crystal, method, remark, ideal work of separation (W_sep) [J/m²]
"orthorhombic YSi(111) deposited on hexagonal BN(0001), fit 2", r2SCAN+rVV10, this method failed a lab check: work of separation, 0.349